Simulation summary

1. Li7Mn2O6F3 (P-31m): a learned potential, quasi-harmonic to first order, on a structure that the potential relaxed and DFT didn't orientationally averaged coefficient of linear thermal expansion α at room temperature from a machine-learned interatomic potential 19.8 10⁻⁶/K, mean Grüneisen constant at room temperature using a machine-learned force field 1.58, αV KT (300 K, ML potential) 6.04 MPa/K, a-axis CTE at room temperature (MLIP) 17.1 10⁻⁶/K, linear thermal expansion coefficient along the b axis at room temperature from a machine-learned potential 17.1 10⁻⁶/K, MLIP-predicted c-axis CTE at room temperature 25.3 10⁻⁶/K